According to transition-state theory on optB88-vdW//r2SCAN+rVV10, bis(ethylcyclopentadienyl)ruthenium adsorbed on a full inhibitor layer of p-toluidine (bound by toluidine → C7H8N* + ½ H2; 1.9 per nm²) on bare Ru(0001) (1.57 nm² cell, gas at 10 Pa) (remark: not checked against measurements; with estimated vibrations) has a log10 of the equilibrium fractional coverage by the intact molecule at 250 °C, ignoring reactions of -5.4.
According to r2SCAN+rVV10, the reaction [C4H9S]* + MoCl5 → Cl* + [C4H9S]MoCl4* at a full inhibitor layer of butanethiol (bound by BuSH → C4H9S* + ½ H2; 5.3 per nm²), less one molecule per cell, on (2×1)-O/W(110) with 1/2 ML of O at 3-fold sites (1.70 nm² cell) (remark: not checked against measurements; the reference layer relaxed to a lower form; the top may be a constrained point on the way into the layer) has a TS energy relative to separated reactants of -1.52 eV.